DFT results

Formula & Case & Functional & Remark & E$_{TS}$ − E$_{IS}$ without zero-point energy [eV] \\
\hline
H in-diffusion at the Si-terminated (10$\bar{1}$1) surface of hexagonal MoSi$_2$ & H areal density 1.4 nm⁻², from the energetically preferred site in the top 2.15 Å to that 2.15–4.3 Å below the surface & r2SCAN+rVV10 on rescaled rev-vdW-DF2 geometries & not checked against measurements; not the effective barrier, as the route passes a lower minimum that would trap the atom & 0.50 \\
near-surface Cl diffusion into the Si-terminated IrSi(011) slab & axis order b < a < c, 1.3 nm⁻² of Cl, most stable site (depth ≤ 2.15 Å) to most stable site (depth 2.15–4.3 Å) & RPBE on rescaled rev-vdW-DF2 geometries & not checked against measurements; a host atom moved far off its site; metastable, as a structure with a displaced host atom lies over 1 eV lower; a whole plane shifted sideways, so it may depend on the slab's size; a lower minimum on the outer side makes the barrier from there higher; the saddle leads to a state with a displaced host atom; not the effective barrier, as the route passes a lower minimum that would trap the atom & 0.62 \\
near-surface P diffusion into the Si-terminated TaSi$_2$(10$\bar{1}$2) slab & P areal density 1.0 nm⁻², from the energetically preferred site in the top 2.15 Å to that 2.15–4.3 Å below the surface & BEEF-vdW on rescaled rev-vdW-DF2 geometries & not checked against measurements; a host atom moved far off its site; metastable, as a structure with a displaced host atom lies over 1 eV lower; a lower route may have been missed; the saddle leads to a state with a displaced host atom; not the effective barrier, as the route passes a lower minimum that would trap the atom & 1.25 \\
outward migration of silicon at Rh(110) & 1.6 Si·nm⁻², most stable 2.15–4.3 Å subsurface site → most stable surface site & rev-vdW-DF2 & not checked against measurements; metastable, as a structure with a displaced host atom lies over 1 eV lower; a whole plane shifted sideways, so it may depend on the slab's size; the saddle leads to a state with a displaced host atom; not the effective barrier, as the route passes a lower minimum that would trap the atom & 0.23 \\
inward hopping of S at the Si termination of C54-TiSi$_2$(111) & axes a < b < c, 1.5 S atoms/nm², from its most stable site up to 2.15 Å deep to that 2.15 to 4.3 Å deep & rev-vdW-DF2 & not checked against measurements; the clean surface is partly reconstructed; a host atom moved far off its site; metastable, as a structure with a displaced host atom lies lower; the saddle leads to a state with a displaced host atom; not the effective barrier, as the route passes a lower minimum that would trap the atom & 2.24 \\
S migration (outward) at Al$_3$Ta(110) (Al termination) & 1.4 S·nm⁻², most stable 2.15–5 Å subsurface site → most stable surface site & r2SCAN+rVV10 on rescaled rev-vdW-DF2 geometries & not checked against measurements; metastable, as a structure with a displaced host atom lies over 1 eV lower; the saddle leads to a state with a displaced host atom; not the effective barrier, as the route passes a lower minimum that would trap the atom & 0.83 \\